First-principles data

Compound & Symmetry & Case & Method & Result \\
\hline
TaYBa$_2$O$_6$ & P4/mmm & +2% strain along [110], no Poisson relaxation & PBEsol & strain energy 4.798 meV/atom; uniaxial stress (+ tensile, − compressive) 5.279 GPa \\
ordered Sc$_{0.6}$In$_{0.4}$N & I4/mmm & biaxially strained by -3% in the (001) plane & PBEsol & strain energy 29.05 meV/atom; mean in-plane stress (negative in compression) -14.01 GPa \\
Si$_2$CGe & I$\bar{4}$2d & biaxially strained by -1% in the (001) plane & LDA & strain energy 2.329 meV/atom; mean in-plane stress (negative in compression) -2.623 GPa \\
Cd$_4$SrBaSi$_4$ & Cm & biaxially strained by +2% in the (001) plane & PBEsol & strain energy 6.488 meV/atom; mean in-plane stress (negative in compression) 2.261 GPa \\